Calculated properties

1. thermal ALD of Ru on Ru(10-11) from Ru(tmm)(CO)3, then O2, doses: 10 Pa for 2 s then 100 Pa for 10 s, with 5 s purges, tmm: trimethylenemethane: a mean-field microkinetic model on RPBE//rev-vdW-DF2 (worse than guessing on published processes) (remark: this model missed its lab check; the model has no sink for the precursor's carbon, so any that stays limits growth; saturation is unsure, as dense layers rebuild the surface; no growth of Ru, with solid RuO2 favoured; that may be false, as this functional puts deposition too far uphill) net Ru deposition per ALD cycle at 100 °C 0.00 atoms/nm²